| formula | space group | system | method | remark | result |
|---|---|---|---|---|---|
| Ge | - | phosphorus-vacancy complex (VGe–PGe), N↑ − N↓ equivalent to 1 μB at q = 0 and 0 μB at q = -1 | HISS | the spin is unsure; a lower electronic state was found; such values missed their lab check | photon energy of vertical emission on electron capture at charge 0, if radiative 0.42 eV; vertical optical transition energy for electron ionization at q = -1 0.87 eV; vertical luminescence energy for valence-band hole capture, initial defect charge -1 0.20 eV; vertical photoionisation energy for hole release from charge state 0 0.64 eV |
| alpha-quartz SiO2 | - | vacancy-phosphorus pair (VSi–PSi), N↑ − N↓ equivalent to 1 μB at q = -2 and 0 μB at q = -3, higher-lying local minimum at q = -2 | DD-r2SCAN | one charge is never the lowest (negative U); an unsure charge correction; such values missed their lab check | photon energy of vertical emission on electron capture at charge -2, if radiative 2.32 eV; vertical optical transition energy for electron ionization at q = -3 5.24 eV; vertical luminescence energy for valence-band hole capture, initial defect charge -3 5.34 eV; vertical photoionisation energy for hole release from charge state -2 8.26 eV |
| GaN | - | zinc-beryllium pair (ZnGa–BeGa), N↑ − N↓ equivalent to 1 μB at q = -1 and 0 μB at q = -2 | DFT-HSE06 | the pair isn't bound at some charges; such energies were too low in their lab check | photon energy of vertical emission on electron capture at charge -1, if radiative 1.40 eV; vertical optical transition energy for electron ionization at q = -2 2.62 eV; vertical luminescence energy for valence-band hole capture, initial defect charge -2 0.59 eV; vertical photoionisation energy for hole release from charge state -1 1.81 eV |
| monoclinic HfO2 | - | interstitial tungsten (W_i), N↑ − N↓ equivalent to 0 μB at q = 0 and 1 μB at q = -1 | HISS | the spin is unsure; a lower electronic state was found; the host also self-traps holes; such values missed their lab check | vertical luminescence energy for valence-band hole capture, initial defect charge -1 4.70 eV |
| rutile TiO2 | P4_2/mnm, no. 136 | magnesium on the titanium site (MgTi), N↑ − N↓ equivalent to 1 μB at q = -1 and 0 μB at q = -2 | DFT-HSE06 | one charge is never the lowest (negative U); depends on the cell's size; such energies were too low in their lab check | photon energy of vertical emission on electron capture at charge -1, if radiative 1.58 eV |
| β-Ga2O3 | C2/m | Ca on Ga's site next to a vacancy of Ga, on the Ga site with 4 O neighbours at a mean 1.84 Å and the Ga site with 6 O neighbours at a mean 2.00 Å, net spin 0 μB at charge -2 and 1 μB at charge -3, in a metastable form at charge -2 | DFT-HSE06 | one charge is never the lowest (negative U); may be a broken-symmetry spin state; the pair isn't bound at some charges; an unsure charge correction; such energies were too low in their lab check | photon energy of vertical emission on electron capture at charge -2, if radiative 1.19 eV; vertical optical transition energy for electron ionization at q = -3 3.61 eV |
| CdTe | - | rhenium on the cadmium site (ReCd), N↑ − N↓ equivalent to 0 μB at q = +1 and 1 μB at q = 0, higher-lying local minimum at q = 0 | HISS | a lower electronic state was found; such values missed their lab check | photon energy of vertical emission on electron capture at charge +1, if radiative 0.20 eV; vertical optical transition energy for electron ionization at q = 0 0.74 eV; vertical luminescence energy for valence-band hole capture, initial defect charge 0 1.11 eV; vertical photoionisation energy for hole release from charge state +1 1.65 eV |
| monoclinic ZrO2 | P21/c | Tc on Zr's site, net spin 1 μB at charge -4 and 0 μB at charge -5 | DFT-HSE06 | one charge is never the lowest (negative U); the host also self-traps holes; such energies were too low in their lab check | vertical luminescence energy for valence-band hole capture, initial defect charge -5 4.01 eV |
| ordered Hf0.5Zr0.5O2 | Pc, no. 7 | chromium on the hafnium site (CrHf), N↑ − N↓ equivalent to 3 μB at q = -1 and 4 μB at q = -2 | HISS | such values missed their lab check | photon energy of vertical emission on electron capture at charge -1, if radiative 0.26 eV; vertical optical transition energy for electron ionization at q = -2 3.44 eV |
| zinc-blende InP | F-43m | Tc on In's site, net spin 2 μB at charge +2 and 1 μB at charge +1 | DD-r2SCAN | such values missed their lab check | photon energy of vertical emission on electron capture at charge +2, if radiative 1.24 eV; vertical optical transition energy for electron ionization at q = +1 1.44 eV; vertical photoionisation energy for hole release from charge state +2 0.24 eV |
| 4H-SiC | P63mc | vacancy of Si next to interstitial F, on the hexagonal site of Si, net spin 1 μB at charge 0 and 2 μB at charge -1 | DFT-HSE06 | the spin is unsure; may be a broken-symmetry spin state; such energies were too low in their lab check | photon energy of vertical emission on electron capture at charge 0, if radiative 1.01 eV; vertical optical transition energy for electron ionization at q = -1 1.61 eV; vertical luminescence energy for valence-band hole capture, initial defect charge -1 1.53 eV; vertical photoionisation energy for hole release from charge state 0 2.13 eV |
| zinc-blende Si0.5Ge0.5 | - | zinc on the silicon site (ZnSi), ordered alloy, total magnetic moment 1 μB for q = -1 and 0 μB for q = -2 | DFT-HSE06 | such energies were too low in their lab check | photon energy of vertical emission on electron capture at charge -1, if radiative 0.56 eV; vertical photoionisation energy for hole release from charge state -1 0.53 eV |
| rutile SnO2 | P4_2/mnm, no. 136 | titanium on the tin site (TiSn), N↑ − N↓ equivalent to 1 μB at q = +1 and 0 μB at q = 0 | DFT-HSE06 | such energies were too low in their lab check | photon energy of vertical emission on electron capture at charge +1, if radiative 1.31 eV; vertical photoionisation energy for hole release from charge state +1 1.55 eV |
| wurtzite AlN | P63mc | Hf on Al's site next to a vacancy of N, net spin 1 μB at charge -1 and 0 μB at charge -2 | DD-r2SCAN | such values missed their lab check | photon energy of vertical emission on electron capture at charge -1, if radiative 0.52 eV; vertical optical transition energy for electron ionization at q = -2 1.86 eV; vertical luminescence energy for valence-band hole capture, initial defect charge -2 4.79 eV; vertical photoionisation energy for hole release from charge state -1 6.13 eV |
| Si | - | nitrogen-tin pair (N_i–Sn_Si), N↑ − N↓ equivalent to 0 μB at q = +1 and 1 μB at q = 0 | DFT-r2SCAN | such energies were too low in their lab check | photon energy of vertical emission on electron capture at charge +1, if radiative 0.32 eV; vertical optical transition energy for electron ionization at q = 0 0.50 eV; vertical luminescence energy for valence-band hole capture, initial defect charge 0 0.27 eV; vertical photoionisation energy for hole release from charge state +1 0.45 eV |
| diamond (C) | - | substitutional silver (AgC), N↑ − N↓ equivalent to 2 μB at q = -1 and 1 μB at q = -2 | DFT-HSE06 | the spin is unsure; such energies were too low in their lab check | photon energy of vertical emission on electron capture at charge -1, if radiative 0.79 eV; vertical optical transition energy for electron ionization at q = -2 1.03 eV; vertical luminescence energy for valence-band hole capture, initial defect charge -2 4.27 eV; vertical photoionisation energy for hole release from charge state -1 4.50 eV |